DFT-PBEsol run on YPd6Pb (space group #225) finished: V/N = 16.6 Å3/atom